First-principles data

freestanding (011)-oriented ZrO₂ thin film 8 cation layers thick, cut from the ferroelectric orthorhombic Pca2_1 phase, polar axis along c, 2 H₂O adsorbed on each surface per 38 Å² cell; PBEsol on r2SCAN+rVV10 geometries (remark: the same calculation in r2SCAN+rVV10 missed its lab check; includes the effect of the field from its faces' net charge; the bare film is only metastable; it may have no barrier to the lower form; only metastable); energy change from the bare film (per H2O taken up, negative if favorable): -1.523 eV
a free-standing (011) film of 8 cation layers cut from polar orthorhombic (Pca21) HfO2, polar axis c, with 1 × (O replaced by 2 F) on each face per 37 Å² cell; LDA on r2SCAN+rVV10 geometries (remark: not checked against measurements; includes the effect of the field from its faces' net charge; the bare film is only metastable; it may have no barrier to the lower form; only metastable); energy change from the bare film (per O replaced by 2 F, taking up HF and giving off H2O, negative if favorable): -3.003 eV
substrate-free Hf₀.₅Zr₀.₅O₂ film 2 cation layers thick, cut parallel to the (001) plane of the tetragonal P42/nmc crystal, indices based on a 3.6 × 3.6 × 5.2 Å unit cell, layered Hf/Zr ordering, 2 adsorbed H₂O per face, 26 Å² surface cell; one-shot HSE06 on r2SCAN+rVV10 orbitals and geometries (remark: the same calculation in r2SCAN+rVV10 missed its lab check; it may have no barrier to the lower form; the bare film was held to its symmetry; only metastable); energy change from the bare film (per H2O taken up, negative if favorable): -0.834 eV